bare alpha-Al2O3 (0001), surface Al atom (bonded to 3 O, and to N of the adsorbate; 0.5 Å above the adsorbate-free surface's top heavy atom) beside reacted Ta(NMe2)5 (split into C8H24N4Ta (on Al and O) and C2H6N (on Al)), 0.73 nm⁻² coverage
functional: r²SCAN+rVV10
remark: other products may be lower
shortest bond length Al-O: 1.75 Å
longest bond length Al-O: 1.78 Å
bond length Al-N (to the adsorbate): 1.84 Å